Relaxed structures from a DFT study of these cases:
- bulk polar (Pca21) Hf0.5Zr0.5O2; ordered alloy, stress-free
- bulk bcc Mo; stress-free
- a shorted capacitor of polar (Pca21) Hf0.5Zr0.5O2 (001) between Mo(110) electrodes; 8 cation planes thick, ordered alloy, bcc Mo strained to fit the film, single domain

They can include metastable forms, forms that only their symmetry keeps from distorting, and reference structures, such as a clean host or a free molecule. Many lattices were held, and may come from another functional. Learned potentials proposed many of the starting structures, and made any amorphous part.

A periodic stack of film and electrode (21 Hf, 55 Mo, 96 O, 6 Sn and 21 Zr atoms), relaxed in r2SCAN+rVV10 with its third lattice vector free:
199
Lattice="5.2453 0 0 0.0046 15.1053 0 0.4263 5.5713 31.8829" pbc="T T T"
Hf 5.117 5 0.053
O 0.788 1.592 0.577
O 3.401 5.987 0.635
O 3.396 11.033 0.646
O 0.769 11.632 0.723
O 3.467 0.971 0.766
O 0.825 6.6 0.807
O 1.431 3.961 1.09
O 4.021 8.587 1.137
O 4.064 3.603 1.202
O 1.381 9.076 1.156
O 4.023 13.621 1.171
O 1.381 14.114 1.172
Hf 0.183 2.573 2.431
Zr 2.79 10.043 2.446
Zr 2.774 4.999 2.458
Hf 0.176 7.684 2.48
Hf 0.181 12.687 2.461
Zr 2.811 15.01 2.498
O 1.938 1.632 3.136
O 4.573 0.928 3.213
O 4.543 5.981 3.167
O 1.921 6.68 3.205
O 4.565 11.008 3.182
O 1.941 11.729 3.176
O 3.841 3.612 3.702
O 1.193 3.978 3.665
O 3.855 8.652 3.702
O 1.223 9.046 3.715
O 3.881 13.66 3.733
O 1.23 14.063 3.73
Zr 2.47 2.612 4.983
Hf 5.08 4.959 4.972
Zr 2.465 7.661 5.009
Hf 5.083 10 4.995
Zr 2.465 12.684 5.022
Hf 5.095 15.021 5.015
O 0.702 1.621 5.699
O 3.33 5.934 5.669
O 0.691 6.66 5.693
O 3.323 10.966 5.676
O 0.692 11.701 5.703
O 3.327 16.002 5.676
O 4.043 3.586 6.242
O 1.398 3.992 6.226
O 4.039 8.625 6.249
O 1.39 9.032 6.252
O 4.039 13.657 6.271
O 1.395 14.064 6.268
Hf 0.183 2.629 7.515
Zr 2.804 4.971 7.516
Hf 0.179 7.66 7.519
Zr 2.801 10.008 7.533
Hf 0.185 12.698 7.538
Zr 2.807 15.043 7.541
O 1.946 1.66 8.199
O 4.573 5.953 8.214
O 1.951 6.698 8.174
O 4.582 10.987 8.208
O 1.957 11.741 8.188
O 4.579 16.032 8.227
O 3.876 3.592 8.779
O 1.23 4.002 8.779
O 3.878 8.626 8.778
O 1.232 9.036 8.782
O 3.882 13.668 8.801
O 1.239 14.076 8.8
Hf 5.078 4.953 10.047
Zr 2.465 7.65 10.046
Hf 5.086 9.993 10.045
Zr 2.465 2.624 10.056
Zr 2.465 12.693 10.071
Hf 5.09 15.023 10.062
O 3.303 5.911 10.699
O 0.674 6.681 10.695
O 3.3 10.94 10.674
O 0.672 11.727 10.703
O 3.327 16.003 10.738
O 0.695 16.741 10.74
O 4.026 3.578 11.319
O 1.386 3.997 11.323
O 4.023 8.613 11.306
O 1.382 9.032 11.31
O 4.036 13.655 11.334
O 1.389 14.08 11.336
Hf 0.178 7.642 12.54
Hf 0.181 2.615 12.565
Zr 2.814 4.972 12.589
Zr 2.813 10.01 12.56
Hf 0.2 12.688 12.573
Zr 2.826 15.051 12.601
O 4.63 10.921 13.148
O 2.011 11.789 13.126
O 4.63 5.884 13.167
O 1.964 6.728 13.164
O 1.951 16.77 13.249
O 4.614 15.998 13.272
O 3.894 8.577 13.848
O 3.887 3.538 13.867
O 1.238 3.99 13.873
O 1.248 9.041 13.851
O 3.927 13.637 13.875
O 1.273 14.091 13.881
Zr 2.392 2.645 15.145
Hf 5.029 4.891 15.084
Zr 2.394 7.68 15.077
Hf 5.035 9.948 15.059
Zr 2.463 12.711 15.072
Hf 5.101 15.006 15.131
O 3.282 5.911 15.499
O 3.297 10.943 15.54
O 0.683 11.695 15.546
O 0.657 6.638 15.693
O 3.344 16.006 15.68
O 0.755 16.65 15.892
O 3.828 3.603 16.462
O 1.208 3.989 16.47
O 3.814 8.635 16.451
O 1.173 9.016 16.478
O 3.966 13.701 16.484
O 1.342 13.973 16.494
Sn 5.201 7.519 17.539
Sn 2.682 5.159 17.566
Sn 2.629 10.134 17.568
Sn 5.343 12.505 17.553
Sn 2.744 15.143 17.566
Sn 5.238 17.761 17.755
O 4.788 4.573 18.71
O 5.438 14.604 19.029
O 2.101 3.662 19.073
O 2.272 8.042 19.059
O 4.724 9.379 19.103
O 2.974 13.304 19.154
Mo 4.476 16.181 20.148
Mo 0.807 5.173 20.266
Mo 3.221 6.599 20.323
Mo 0.521 7.81 20.258
Mo 1.885 14.783 20.307
Mo 3.79 3.709 20.379
Mo 3.018 9.32 20.444
Mo 4.712 13.315 20.431
Mo 5.334 10.726 20.495
Mo 2.373 11.907 20.511
Mo 1.493 17.415 20.47
Mo 2.431 4.444 22.469
Mo 4.804 5.797 22.453
Mo 1.961 7.173 22.478
Mo 4.328 8.538 22.525
Mo 3.412 14.079 22.521
Mo 0.509 15.383 22.525
Mo 2.917 16.774 22.484
Mo 5.296 18.165 22.477
Mo 1.428 9.873 22.569
Mo 3.859 11.313 22.59
Mo 1.041 12.724 22.568
Mo 0.981 5.133 24.667
Mo 3.358 6.485 24.684
Mo 0.501 7.836 24.736
Mo 2.911 9.23 24.728
Mo 5.301 10.611 24.731
Mo 2.423 11.993 24.748
Mo 1.948 14.748 24.721
Mo 4.343 16.113 24.703
Mo 1.472 17.484 24.66
Mo 3.839 18.847 24.67
Mo 4.796 13.363 24.756
Mo 2.895 16.77 26.849
Mo 2.439 19.518 26.838
Mo 4.79 5.793 26.885
Mo 1.947 7.188 26.892
Mo 4.326 8.5 26.921
Mo 1.451 9.878 26.901
Mo 3.836 11.264 26.932
Mo 3.379 14.057 26.938
Mo 0.506 15.415 26.922
Mo 5.317 18.17 26.856
Mo 1.008 12.711 26.954
Mo 1.087 5.174 28.912
Mo 3.828 18.735 28.895
Mo 5.338 10.596 28.997
Mo 2.527 11.926 28.951
Mo 4.294 16.2 28.996
Mo 3.407 6.38 29.139
Mo 2.855 9.1 29.102
Mo 1.948 14.915 29.126
Mo 1.387 17.454 29.102
Mo 5.618 7.689 29.163
Mo 4.784 13.245 29.165
O 1.752 10.56 30.362
O 4.559 9.289 30.499
O 3.798 14.764 30.483
O 1.141 19.039 30.615
O 3.737 19.89 30.648
O 1.056 13.912 30.696
Zr 2.862 13.228 31.815
Hf 5.492 15.576 31.831
Zr 2.848 18.285 31.811
Hf 5.485 20.56 31.794
Zr 3 8.112 31.868

A periodic stack of film and electrode (21 Hf, 55 Mo, 96 O, 6 Sn and 21 Zr atoms), relaxed in r2SCAN+rVV10 with its third lattice vector free:
199
Lattice="5.2453 0 0 0.0046 15.1053 0 1.8095 -0.9578 31.8086" pbc="T T T"
Sn 5.13 10.072 0.005
O 3.493 1.037 0.727
O 0.86 1.506 0.727
O 0.774 6.587 0.741
O 3.407 6.078 0.803
O 3.544 11.162 0.766
O 0.954 11.578 0.805
O 1.359 3.97 1.033
O 3.999 3.618 1.073
O 4.089 8.703 1.102
O 1.486 8.976 1.1
O 4.094 13.715 1.132
O 1.466 14.003 1.08
Zr 2.757 -0.014 2.389
Hf 5.353 2.603 2.358
Zr 2.701 4.988 2.402
Hf 5.36 7.631 2.408
Zr 2.747 10.061 2.408
Hf 0.159 12.69 2.419
O 4.502 0.989 3.22
O 1.863 1.63 3.177
O 4.459 6.031 3.242
O 1.829 6.632 3.226
O 4.518 11.064 3.238
O 1.88 11.684 3.252
O 3.766 3.639 3.647
O 1.109 3.97 3.634
O 3.765 8.686 3.666
O 1.13 9.015 3.662
O 3.793 13.713 3.669
O 1.153 14.062 3.661
Hf 5.045 -0.059 4.943
Zr 2.419 2.616 4.93
Hf 5.036 4.976 4.934
Zr 2.422 7.653 4.944
Hf 5.054 10.012 4.952
Zr 2.446 12.704 4.965
O 3.295 0.932 5.682
O 0.673 1.606 5.714
O 3.304 5.979 5.711
O 0.673 6.629 5.745
O 3.326 11.021 5.734
O 0.695 11.656 5.762
O 4.01 3.614 6.207
O 1.37 3.987 6.2
O 4.021 8.651 6.233
O 1.378 9.012 6.225
O 4.026 13.684 6.221
O 1.374 14.053 6.219
Zr 2.75 -0.038 7.476
Hf 5.379 2.642 7.463
Zr 2.746 4.989 7.473
Hf 5.38 7.661 7.486
Zr 2.752 10.015 7.485
Hf 5.379 12.699 7.488
O 4.522 0.958 8.207
O 1.884 1.661 8.203
O 1.88 6.68 8.238
O 4.498 6.006 8.254
O 4.483 11.053 8.31
O 1.872 11.688 8.264
O 3.809 13.697 8.742
O 3.811 3.629 8.751
O 1.161 4.01 8.754
O 3.8 8.667 8.79
O 1.163 9.028 8.782
O 1.178 14.059 8.753
Hf 5.054 -0.046 9.981
Zr 2.406 2.656 10.004
Hf 5.031 4.983 10.017
Zr 2.416 7.645 10.038
Hf 5.045 9.992 10.026
Zr 2.449 12.687 10.02
O 3.276 0.925 10.665
O 0.659 1.637 10.739
O 3.278 5.954 10.751
O 0.636 6.681 10.763
O 0.688 11.656 10.786
O 3.379 11.055 10.922
O 4.023 13.696 11.246
O 3.989 3.609 11.297
O 1.346 4.02 11.299
O 4.014 8.654 11.347
O 1.363 14.038 11.274
O 1.375 9.034 11.351
Zr 2.753 0.019 12.469
Hf 5.387 2.659 12.544
Hf 5.352 12.684 12.503
Zr 2.768 4.961 12.58
Hf 5.394 7.642 12.584
Zr 2.776 9.961 12.607
O 4.567 0.92 13.17
O 1.922 1.706 13.19
O 1.931 6.725 13.217
O 1.819 11.676 13.219
O 4.545 5.942 13.265
O 3.84 13.743 13.724
O 3.835 3.563 13.847
O 4.356 11.191 13.752
O 1.196 14.025 13.77
O 1.189 4.021 13.857
O 3.879 8.65 13.898
O 1.217 9.038 13.928
Zr 2.486 12.739 14.891
Hf 5.005 -0.049 15.01
Zr 2.36 2.625 15.101
Hf 4.986 4.91 15.121
Zr 2.391 7.53 15.128
Hf 5.084 9.885 15.216
O 3.198 0.825 15.572
O 5.827 1.648 15.62
O 3.17 5.782 15.652
O 5.823 6.649 15.749
O 1.228 11.403 15.843
O 1.314 13.959 16.2
O 3.892 3.479 16.427
O 1.188 3.986 16.442
O 3.879 8.54 16.393
O 3.973 13.629 16.35
O 1.309 8.89 16.58
O 4.081 11.085 16.675
Hf 5.496 12.528 17.317
Zr 2.692 -0.048 17.508
Hf 5.328 2.522 17.599
Zr 2.722 4.72 17.705
Hf 5.284 7.569 17.671
Zr 2.776 9.864 17.707
O 1.978 1.817 17.909
O 4.58 0.689 17.974
O 4.034 6.122 18.126
O 1.4 6.221 18.477
O 1.562 11.323 18.496
O 1.214 13.907 18.668
Mo 1.987 2.166 20.035
Mo 4.687 0.708 20.082
Mo 5.873 10.22 20.133
Mo 4.318 3.462 20.216
Mo 1.39 4.814 20.18
Mo 3.964 6.2 20.242
Mo 1.249 7.577 20.196
Mo 3.619 8.915 20.225
Mo 2.986 11.709 20.209
Mo 5.246 13.063 20.303
Mo 2.4 14.438 20.324
Mo 6.259 0.055 22.326
Mo 3.394 1.401 22.306
Mo 5.806 2.746 22.287
Mo 2.925 4.129 22.342
Mo 5.348 5.516 22.341
Mo 2.483 6.877 22.348
Mo 1.998 9.638 22.347
Mo 4.405 10.989 22.327
Mo 4.893 8.254 22.371
Mo 1.521 12.356 22.351
Mo 3.898 13.749 22.371
Mo 2.451 -0.672 24.521
Mo 4.85 0.709 24.504
Mo 2.003 2.075 24.507
Mo 4.381 3.443 24.498
Mo 1.524 4.804 24.494
Mo 3.917 6.187 24.531
Mo 6.303 7.55 24.536
Mo 3.446 8.929 24.52
Mo 5.82 10.317 24.517
Mo 2.947 11.679 24.543
Mo 5.32 13.058 24.517
Mo 6.245 -0.022 26.703
Mo 3.391 1.349 26.697
Mo 5.813 2.752 26.673
Mo 2.987 4.14 26.669
Mo 5.342 5.46 26.734
Mo 4.838 8.251 26.692
Mo 1.945 9.568 26.736
Mo 4.335 10.996 26.71
Mo 6.737 12.397 26.731
Mo 3.91 13.78 26.707
Mo 2.456 6.841 26.754
Mo 1.957 2.076 28.718
Mo 2.925 11.67 28.731
Mo 4.026 6.135 28.826
Mo 5.789 10.318 28.79
Mo 4.848 0.738 28.873
Mo 4.39 3.347 28.878
Mo 6.863 4.628 28.917
Mo 6.165 7.421 28.949
Mo 3.444 8.863 28.906
Mo 2.437 -0.737 28.957
Mo 5.14 12.937 29.052
O 2.264 10.245 30.032
O 4.143 -0.668 30.149
O 6.607 0.744 30.052
O 3.42 4.7 30.081
O 5.217 8.92 30.158
O 2.389 7.744 30.407
Sn 4.261 1.619 31.649
Sn 4.244 6.621 31.649
Sn 6.806 4.088 31.67
Sn 4.364 11.735 31.656
Sn 6.912 14.094 31.677
